First-principles data

According to DFT (r2SCAN), TiSrO3 in P21/m has a theoretical energy band gap of 4.48 eV. Measurements on TiSrO3 (perovskite) find a band gap of 3.2 eV (approximate value).
At the BLYP level, Pd3Cd in Pm-3m shows a theoretical energy band gap of 0.00 eV.
According to DFT (r2SCAN), the (101) facet of Cu2Ti3 in I4/mmm (12.0 Å film) has a theoretical energy band gap of 0.00 eV.
At the hybrid DFT (HSE06) level, the (100) surface of Ca4BiTe2I in I4/mmm (15.8 Å film) shows a theoretical energy band gap of 1.81 eV.
According to HSE06+D3(BJ), Al2In2SSe3 in Pm has a theoretical energy band gap of 1.74 eV.
According to DFT (LDA), the (101) surface of NiAlNO in P4/nmm (15.6 Å film) has a theoretical energy band gap of 0.00 eV.
According to r2SCAN+rVV10, the (001) facet of InCa3N3 in Cmcm (5.0 Å film) has a theoretical energy band gap of 0.78 eV.
At the HISS level, the (100) facet of NbTa4Ge3 in I4/mcm (10.1 Å film) shows a theoretical energy band gap of 0.00 eV.
At the rev-vdW-DF2 level, MoWO6 in Pm shows a theoretical energy band gap of 1.36 eV.
According to hybrid DFT (HSE06), TiSiC2 in P-4m2 has a theoretical energy band gap of 1.05 eV.
According to DFT (r2SCAN), the (001) facet of Ni2Pt2W in C2/m (8.6 Å film) has a theoretical energy band gap of 0.00 eV.
At the HISS level, the (110) facet of Al2CuCo3 in P4mm (7.9 Å film) shows a theoretical energy band gap of 0.00 eV.